Compound & Space group & Case & Theory & Result & experimental value \\
\hline
Ga2Ti6O13 & C2/m & - & an independent-particle absorption spectrum (r²SCAN, shifted to HSE06's gap) & calculated height of the onset of absorption above the band gap 0.13 eV; birefringence at 589 nm 0.055; refractive index at 589 nm 2.44 & - \\
Ra2LuTaO6 & Fm-3m & gap: own, wavelength: 266, thickness: 500 & an independent-particle absorption spectrum (r²SCAN, shifted to PBE0's gap) & calculated height of the onset of absorption above the band gap 0.00 eV; refractive index at 266 nm 2.18; birefringence at 266 nm 0.000 & - \\
triclinic Mg2Zn3O8H8Br6 & P-1 & - & an independent-particle absorption spectrum (r²SCAN+rVV10, shifted to HSE06's gap) & calculated height of the onset of absorption above the band gap 0.08 eV; birefringence at 589 nm 2.446; refractive index at 589 nm 2.76 & - \\
hexagonal LuBO3 & P-62c & gap: HSE06, wavelength: 589, thickness: 500 & an independent-particle absorption spectrum (r²SCAN, shifted to HSE06's gap) & calculated height of the onset of absorption above the band gap 0.92 eV; refractive index at 589 nm 1.75; birefringence at 589 nm 0.014 & - \\
orthorhombic HgSO4 & Cmcm & - & an independent-particle absorption spectrum (r²SCAN, shifted to G0W0's gap) & calculated height of the onset of absorption above the band gap 1.39 eV; birefringence at 589 nm 0.049; refractive index at 589 nm 1.73 & HgSO4 (Pmn21): refractive index 1.81 (at 589 nm, middle principal value) \\
cubic Ba4Zr3TeO12 & Im-3m & - & an independent-particle absorption spectrum (r²SCAN, shifted to HSE06's gap) & calculated height of the onset of absorption above the band gap 0.45 eV; birefringence at 589 nm 0.000; refractive index at 589 nm 2.25 & - \\
trigonal CaMg2P2 & P-3m1 & - & an independent-particle absorption spectrum (r²SCAN, shifted to G0W0's gap) & calculated height of the onset of absorption above the band gap 1.00 eV; birefringence at 589 nm 0.060; refractive index at 589 nm 2.72 & - \\
rhombohedral HgCd4Te5 & R3m & - & an independent-particle absorption spectrum (r²SCAN, shifted to HSE06+D3's gap) & calculated height of the onset of absorption above the band gap 0.05 eV & - \\
trigonal Mg2TeSe & P3m1 & - & an independent-particle absorption spectrum (r²SCAN+rVV10, shifted to HSE06's gap) & calculated height of the onset of absorption above the band gap 0.49 eV; birefringence at 589 nm 0.039; refractive index at 589 nm 2.31 & - \\
Cu6Ge2HI6Br & P3m1 & - & an independent-particle absorption spectrum (r²SCAN, shifted to HSE06's gap) & calculated height of the onset of absorption above the band gap 0.00 eV; birefringence at 589 nm 0.027; refractive index at 589 nm 2.63 & - \\
HgTi2O5 & P-1 & gap: HSE06, wavelength: 589, thickness: 500 & an independent-particle absorption spectrum (r²SCAN, shifted to HSE06's gap) & calculated height of the onset of absorption above the band gap 0.29 eV; refractive index at 589 nm 2.29; birefringence at 589 nm 0.277 & - \\
monoclinic BaSrZr2SeS5 & P21/m & gap: own, wavelength: 1550, thickness: 500 & r2SCAN meta-GGA & calculated height of the onset of absorption above the band gap 0.95 eV; calculated Kane energy of the transition across the least direct gap 0.00 eV; refractive index at 1550 nm 2.66; birefringence at 1550 nm 0.197 & - \\